DFT results

According to PBE+D3(BJ), ordered InTe0.5Se0.5 (R3m) has a lattice parameter a of 4.176 Å, a unit-cell parameter c of 25.35 Å, a calculated density of 5.676 g/cm3 and a mean NN distance of 2.748 Å.